Computed values

Formula  Symmetry  System  Theory  Remark  Result
single Mo adatom on Ta(110) with Bi in a quarter of its top layer  -  -  RPBE  not checked against measurements; the search for paths was incomplete; a lower route may have been missed; the adatom is metastable, as it's lower once it enters or rearranges the surface; it may sink or react before it hops; the adatom is partly embedded, or the surface buckles under it; probably depends on the cell's size; the added element's arrangement is assumed  hopping diffusion barrier in the second easiest direction 0.899 eV
Al(110) surface  Fm$\bar{3}$m, no. 225  slab thickness 15.5 Å, relaxed 1×1 surface cell, interlayer spacing at the cut 1.41 Å, Al at a depth of 1.30 Å from the outermost atom  r2SCAN meta-GGA  -  outward displacement from the bulk site 0.01 Å; lateral displacement from the bulk site 0.00 Å; Bader charge 0.12 e; shortest Al-Al distance 2.765 Å
hydrogenated a-SiCN containing 21 atom % H (Si$_{46}$N$_{32}$C$_{26}$H$_{28}$ supercell)  -  one CH4 molecule, at rest in the lowest-energy site of one cell, centered 2.16 Å from the nearest atom of the pristine glass, shortest H–H contact 1.79 Å  r2SCAN+rVV10  the glass is a bond-switching model; for the intact gas, which may also react with the glass  Bader charge of the molecule -0.02 e; longest bond length in the molecule 1.089 Å; largest displacement of an atom of the glass 0.25 Å; strain energy of the glass 0.08 eV
Ir  Fm$\bar{3}$m, no. 225  free-standing 1.78 nm thick (111) film, thickness: 8 atomic layers, adsorbate: H (ordered, top side only), coverage: 7.8 atoms/nm²  RPBE on rescaled r2SCAN geometries  -  density of states at the Fermi level (per atom of the conductor) 0.926 states/(eV atom)
isolated neutral Cr–Mo diatomic system  -  lowest-energy electronic solution found, vs. two non-interacting atoms  scalar-relativistic PBE0  not checked against measurements  interaction energy (0.25 Å apart) 10315.3 eV; interaction energy (0.3 Å apart) 6816.4 eV; interaction energy (0.35 Å apart) 4541.5 eV; interaction energy (0.4 Å apart) 3159.8 eV; interaction energy (0.45 Å apart) 2268.8 eV; interaction energy (0.5 Å apart) 1661.4 eV
gaseous Mo(NtBu)2  -  name: bis(tert-butylimido)molybdenum  r2SCAN-D4//ωB97X-D3(BJ)  not checked against measurements  anion vertical detachment energy 1.69 eV
gaseous Ni(cyclo[C(CHCH3)CHCHCHCH])(EtCp)  -  -  ωB97M-V//ωB97X-D3(BJ)  -  ground-state spin multiplicity 2
clean (111) facet of Cu  -  tetrakis(dimethylamido)hafnium adsorbed on a full inhibitor layer of hexanethiol (bound by HexSH → C6H13S* + ½ H2; 6.1 per nm²), 1.48 nm² supercell  transition-state theory on optB88-vdW//r2SCAN+rVV10  not checked against measurements; with estimated vibrations  log10 of the rate constant of molecular desorption in s⁻¹ (150 °C) 12.9
Si dangling bond (backed by two Ge and one Si) with added S near the interface of HfO2/SiO2 on Si0.75Ge0.25(001) strained to Si  -  in Si$_{0.75}$Ge$_{0.25}$, 0.6 Å from interface 4 (lower (001) face of Si$_{0.75}$Ge$_{0.25}$, against SiO$_2$)  r2SCAN meta-GGA  one site in one model; the site was built around H, so may be tight; a lower structure may be missing; the passivant also bonds to other atoms; not checked against measurements  passivation reaction energy (negative if exothermic) exchanging atoms with orthorhombic S8 (Fermi level at mid-gap of Si0.75Ge0.25) -1.00 eV; passivation reaction energy (negative if exothermic) from H2S, releasing H2 (Fermi level at mid-gap of Si0.75Ge0.25) -0.72 eV
initially bare rutile SnO2(110), after replacing 2.3 O per nm² by 2 Cl each  -  1.29 nm² cell  HSE06//r2SCAN+rVV10  sensitive to the slab's thickness  shift of the vacuum level from the unmodified surface (against the potential deep in the slab) 0.34 eV
c-Si  -  interstitial molybdenum atom, charge +1, spin 1/2, about C3v symmetry, nucleus: Si with 4 Si at 2.35 to 2.36 Å, 4.5 Å from the atom with the most spin, mean of 6 alike  PBEsol on HSE06 geometries  sensitive to the k-mesh; the isotropic part lacks core polarization  isotropic ²⁹Si hyperfine coupling a 1.55 MHz; axial ²⁹Si hyperfine coupling b (A∥ = a + 2b) 0.36 MHz
Lu$_2$Ni$_3$Si$_5$  Ibam, no. 72  after r2SCAN structural relaxation, unit cell with c < a < b  HSE06 hybrid DFT  -  ballistic conductance per area (across the (001) plane) 0.374 ×10¹⁵ S/m²; ballistic conductance per area (across the (100) plane) 0.260 ×10¹⁵ S/m²; ballistic conductance per area (across the (010) plane) 0.326 ×10¹⁵ S/m²; ballistic conductance per area (across the (110) plane) 0.294 ×10¹⁵ S/m²; ballistic conductance per area (across the (101) plane) 0.344 ×10¹⁵ S/m²; ballistic conductance per area (across the (011) plane) 0.370 ×10¹⁵ S/m²
2H-MoS$_2$  -  rhodium on the molybdenum site, optimal growth conditions for doping, Rh at -1.17 eV and Mo at -2.38 eV on a chemical-potential scale where the pure elements are 0  r2SCAN+rVV10 with HSE06 band edges  a lower state may be missing; not checked against measurements  formation energy with Fermi level at valence band top (charge -2) 5.06 eV
CpIr(CO)2/Si$_3$H$_8$ thermal ALD process for IrSi on Si-terminated IrSi(011) (b < a < c)  -  doses: 10 Pa for 2 s then 100 Pa for 10 s, with 5 s purges  a mean-field microkinetic model on rev-vdW-DF2 (worse than guessing on published processes)  this model missed its lab check; growth from the precursor alone may be false; the precursor already loosens a ligand as it lands; the model has no sink for the precursor's carbon, so any that stays limits growth; self-limited growth, off the film's composition, with solid C favoured  net Ir growth per cycle (300 °C) 1.9 atoms/nm²; net Si growth per cycle (300 °C) 3.1 atoms/nm²; net Ir growth per cycle (400 °C) 12 atoms/nm²; net Si growth per cycle (400 °C) 19 atoms/nm²
low-density non-crystalline InGaZnO$_4$ (mass density 5.53 g/cm³)  -  O atom (neighbours Ga at 1.82 Å (which has 4 O), Ga at 1.89 Å (5 O), Zn at 2.01 Å (5 O)), quenched, defect-free, sample ID 6  LAK ΔSCF on r2SCAN geometries  not checked against measurements; a learned potential made the glass  core-level O 1s binding-energy shift (relative to its element's mean in the defect-free film) -0.25 eV
clean Ru(0001) single-crystal surface  -  ordered monolayer of the amine C4H11N (R-NH2 → RNH2*, R = butyl)  optB88-vdW on rev-vdW-DF2 geometries  not checked against measurements; a small difference, which magnifies errors  reaction energy per added molecule (on going from 3.97 to 4.54 per nm², negative if favourable) -0.9 eV; reaction energy per added molecule (on going from 4.54 to 5.29 per nm², negative if favourable) -1.4 eV
overlayer of Al$_2$O$_3$ on (001)-oriented In$_{0.5}$Ga$_{0.5}$As terminated by arsenic atoms  -  mean line of the regular In atoms inside the In0.5Ga0.5As in a stack  PBEsol on HSE06 geometries  one small model of the interface; the alloy is an ordered stand-in  standard deviation over atoms of the initial-state In 3d shift 0.03 eV
surface reaction MoI$_3$_ads → MoI$_2$_ads + I_ads on single-crystal Mo(110)  -  -  RPBE//rev-vdW-DF2  a bond is so stretched that an adsorbate may be little more than its pieces; the barrier may be too low, as DFT didn't follow the whole path  activation barrier from the adsorbed reactant 0.14 eV
O vacancy close to the SiO$_2$/Al$_{0.25}$Ga$_{0.75}$N interface for the two polar orientations of Al$_{0.25}$Ga$_{0.75}$N  -  1.0 Å into the amorphous SiO2 from interface 1, the metal face, (0001), of Al0.25Ga0.75N against SiO2, total charge 0, reaction: the O vacancy + H2 → 2 H on its cations  RPBE + transition-state theory with a kT/h prefactor  one path at one site in one model; not checked against measurements  log10 of the zero-point-corrected reverse rate per second (at 125 °C) -1.9; log10 of the zero-point-corrected reverse rate per second (at 400 °C) 4.4
isolated neutral Zn–Tc diatomic system  -  lowest electronic state found, head-on collision, vs. center-of-mass energy  scalar-relativistic ωB97M-V  not checked against measurements  distance of closest approach (at 1 eV) 2.095 Å; distance of closest approach (at 3 eV) 1.866 Å; distance of closest approach (at 10 eV) 1.604 Å; distance of closest approach (at 30 eV) 1.345 Å; distance of closest approach (at 100 eV) 1.065 Å; distance of closest approach (at 300 eV) 0.827 Å
zinc-blende GaP  F-43m  O on P's site next to Zn on Ga's site, net spin 1 μB at charge -1 and 0 μB at charge -2  DD-r2SCAN  one charge is never the lowest (negative U); the pair isn't bound at some charges; such values missed their lab check  relaxation energy (charge -1, from the geometry of charge -2) 1.24 eV; relaxation energy (charge -2, from the geometry of charge -1) 0.45 eV
wurtzite AlN with 25% Sc on the cation sublattice  -  (0001) film, +1% biaxial strain, one Al$_{36}$Sc$_{12}$N$_{48}$ SQS, lowest-barrier unconstrained switching path found, 48 f.u.  HSE06 on r2SCAN+rVV10 geometries  -  theoretical band gap (at the transition state) 4.04 eV
amorphous In-Zn oxide (In:Zn = 5:1)  -  In atom (bonded to 6 O; 2.71 Å from the defect) at interstitial H (charge -1; as a hydroxyl; nearest metals In at 2.5 Å, In at 2.6 Å, In at 2.6 Å, In at 2.7 Å and In at 3.0 Å)  LAK on r2SCAN geometries  such values missed their lab check, which had only other elements; a learned potential made the glass; it may ionize in a larger cell; metals trap two of the electrons, and in HSE06 such forms are almost never as stable as charge +1; includes a lasting rearrangement of the glass  quadrupole coupling C_Q of ¹¹⁵In -317 MHz
hydrolytic Si–O bond scission by water alone in aqueous Si(OH)$_3$-OHf(OH)$_3$ (a molecular model of hafnium silicate)  -  +3 explicit H2O, pure H2O, associative  LC-ωPBE-D3(BJ)/SMD//B3LYP-D4  this method missed its lab check; includes the metal's uptake of water; the metal may hold too few waters; forms with a further bridge, which can be much lower, were left out  Gibbs energy of the reactant complex relative to the separated reactants (25 °C) -47.3 kJ/mol; Gibbs energy of the first transition state relative to the separated reactants (Si-O forms and H transfer, 25 °C) 24.8 kJ/mol; Gibbs energy of the intermediate relative to the separated reactants (adduct, 25 °C) 0.0 kJ/mol; Gibbs energy of the second transition state relative to the separated reactants (Si-O breaks, 25 °C) 15.0 kJ/mol; Gibbs energy of the product complex relative to the separated reactants (25 °C) -19.3 kJ/mol
zinc-blende AlAs  F-43m  interstitial N, in the lowest form on its migration path  GGA-PBEsol  not checked against measurements  relaxation volume (charge -1, Fermi level at the valence band top) 8.3 Å³; relaxation volume (charge -1, Fermi level at the conduction band bottom) 12.1 Å³
ceria (CeO$_2$)  Fm$\bar{3}$m, no. 225  interstitial titanium atom  r2SCAN with HSE06 band edges  a lower state may be missing  zero phonon line (hole capture at charge +2) 1.97 eV; relaxation energy (hole capture at charge +2) 0.57 eV; mean phonon energy (hole capture at charge +2) 45 meV; lower bound on the Huang Rhys factor (hole capture at charge +2) 12.7; classical barrier to nonradiative capture (hole capture at charge +2) 0.85 eV; emission width at 300 K (hole capture at charge +2) 0.45 eV
substitutional chlorine impurity (Cl_O) in amorphous In-Ga-Zn-O of composition In:Ga:Zn = 1:1:2  -  -  HSE06 (relaxed in HSE06)  a learned potential made the glass; not checked against measurements; some of its traps are shallow in r2SCAN, and may ionise in a larger cell  standard deviation over sites of the transition level (+1/-1) 0.44 eV
pristine α-Al$_2$O$_3$(0001)  -  etch step *Al + *OH + HCl(g) → *Al-Cl + H2O(g) (HCl turning OH into H2O; once the site has reacted with 1 HCl), 1.37 nm² surface cell  transition-state theory on ωB97M-V//r2SCAN+rVV10  not checked against measurements; a barrierless path may exist; the barrier may be largely the molecule's release from another site; the products lie above the transition state  log10 of the rate of crossing the barrier in s⁻¹ (from the gas at 1 Torr, per free site, 250 °C) 3.7; log10 of the rate of crossing the barrier in s⁻¹ (from the gas at 1 Torr, per free site, 600 °C) 3.1; log10 of the rate constant of crossing the barrier in s⁻¹ (from the adsorbed state, 25 °C) 1.9; log10 of the rate constant of crossing the barrier in s⁻¹ (from the adsorbed state, 250 °C) 6.4; log10 of the rate constant of crossing the barrier in s⁻¹ (from the adsorbed state, 600 °C) 8.8
gaseous Ga2(OtBu)6  -  from the crystal with space group P-1, 1 formula unit per primitive cell, hypothetical packing copied from the In analogue, an ordered model of a disordered crystal  rev-vdW-DF2  -  dipole moment 0.00 D; lowest harmonic wavenumber 18 cm-1; mean Ga-O bond length 1.876 Å
the gas-phase oxidative addition Pt(CH3)2(cod) + SiH4 → PtH(SiH3)(CH3)2(cod)  -  cod: 1,5-cyclooctadiene  ωB97X-D3(BJ)  a species has a lower, rearranged form  Si-H distance (broken bond, in the product) 2.59 Å; Si-H Mayer bond order (broken bond, in the product) 0.07; Pt-Si distance (new bond in the product) 2.29 Å; Pt-Si Mayer bond order (new bond in the product) 0.93; Pt-H distance (new bond in the product) 1.62 Å; Pt-H Mayer bond order (new bond in the product) 0.74
3C-SiC  -  hydrogen on the carbon site, defects of charge +3, ignoring scattering from mobile carriers  HSE06 (partly with r2SCAN force constants) + T-matrix and Boltzmann transport  the same calculation in r2SCAN missed its lab check on dopants that give free carriers; the defect's scattering is probably a little low; rough, as it's largely extrapolated to long waves; from a small supercell, whose images affect the defect strongly; rough, as an atom is too loosely held to be harmonic  lattice thermal conductivity at 300 K (1e21 defects/cm³) 62.6 W/(m K)
h-BN  P6$_3$/mmc, no. 194  interstitial hydrogen atom adjacent to the boron vacancy, at the measured lattice, charge -1, spin 1/2, about C2v symmetry, nucleus: N with 1 H at 1.02 Å and 2 B at 1.40 Å, 2.7 Å from the atom with the most spin  HSE06 hybrid DFT  -  isotropic ¹⁴N hyperfine coupling a -6.43 MHz; axial ¹⁴N hyperfine coupling b (A∥ = a + 2b) 0.30 MHz; quadrupole coupling eQVzz/h of ¹⁴N -0.18 MHz; field-gradient asymmetry η 0.29; net spin on the atom (in its Voronoi cell) -0.005 electrons; net s spin on the atom (in its PAW sphere) -0.002 electrons